Simulation summary

The (010) surface of TiPt2 in Immm (5.7 Å film) was studied in HSE06, where its electron work function equals 4.47 eV.

CsMgTlF4 in I4mm was studied in GAM, where its mean atomic volume equals 18.9 A^3/atom.